We ran DFT-PBEsol on neutral Ag_Pt (site 2 of 3) in Pt5AgZn4 (space group P4/mmm, #123) (40-site supercell, all Δμ = 0 relative to the elemental phases) and found that its defect formation energy is 0.77 eV.

When neutral Y_K in Fr2KYBr6 (space group Fm-3m, #225) (40-site supercell, all Δμ = 0 relative to the elemental phases) is calculated with DFT-PBEsol, the defect formation energy is 2.57 eV.

When neutral Ga_Zn in Mg6ZnGa (space group C2/m, #12) (32-site supercell, all Δμ = 0 relative to the elemental phases) is calculated with DFT-HSE06 (remark: doubtful: it includes the strain energy of another functional's geometry), the defect formation energy is -0.06 eV.

We ran MS0 on a neutral Ag vacancy in Y4Ag (space group I4/m) (25-atom cell, Ag-rich) (remark: doubtful: it includes the strain energy of another functional's geometry) and found that its defect formation energy is 1.55 eV.

When neutral V_In (site 1 of 4) in ordered In0.5Ga0.5P0.875As0.125 (space group P1, #1) (32-site supercell, all Δμ = 0 relative to the elemental phases) is calculated with PET-OMat-S (machine-learned potential), the defect formation energy is 3.59 eV.

We ran DFT-PBEsol on a neutral Sn vacancy in Ca3PtGa3Sn2 (space group P31m) (27-atom cell, from the pure elements) and found that its defect formation energy is 1.01 eV.

When neutral B_i in ordered PtNi3Ge1.5Si2.5 (space group Pm, #6) (32-site supercell, all Δμ = 0 relative to the elemental phases) is calculated with DFT-PBEsol, the defect formation energy is 1.83 eV.

When neutral V_F in Cs2TaF2Br4 (space group C2/m, #12) (36-site supercell, all Δμ = 0 relative to the elemental phases) is calculated with DFT-PBEsol, the defect formation energy is 5.82 eV.